Calculations on thermal ALD of MoSi2 on Si-terminated hexagonal MoSi2(10-11) from MoOCl4, then Si2H6 (doses: 10 Pa for 2 s then 100 Pa for 10 s, with 5 s purges) with a mean-field microkinetic model on rev-vdW-DF2 (worse than guessing on published processes) (remark: this model missed its lab check; some by-products' volatility is assumed; whether it grows is reversed if a metal atom can join or leave the film with one halogen; saturation is unsure, as dense layers rebuild the surface; by-products leave only because the model's crowding weakens their binding; self-limited growth; the amount may depend on the film's assumed reach) yield a net Mo growth per cycle at 400 °C of 0.25 atoms/nm² and a net Si growth per cycle at 400 °C of 0.50 atoms/nm².
With a mean-field microkinetic model on RPBE//rev-vdW-DF2 (worse than guessing on published processes), we obtain for thermal ALD of Mo₅Si₃ on Si-terminated Mo₅Si₃(110) using MoH2Cp2 and Si₃H₈ dosed in that order (doses: 10 Pa for 2 s then 100 Pa for 10 s, with 5 s purges) (remark: this model missed its lab check; the model has no sink for the precursor's carbon, so any that stays limits growth; no growth of Mo5Si3, with solid SiC favoured; that may be false, as this functional puts deposition too far uphill) a net Mo growth per cycle at 100 °C of 0.00 atoms/nm², a net Si growth per cycle at 100 °C of 0.00 atoms/nm², a net Mo growth per cycle at 200 °C of 0.00 atoms/nm² and a net Si growth per cycle at 200 °C of 0.00 atoms/nm².